We ran r²SCAN on W at the (10-11)[1-210] symmetric tilt grain boundary in hcp Ru (substituting for Ru, 1.52 solute atoms per nm²) and found that its smallest distance between an tungsten atom and any ruthenium atom is 2.62 Å, its Bader charge of the W solute is 0.89 e and its grain boundary expansion relative to the clean boundary, measured along the boundary normal is 0.02 Å.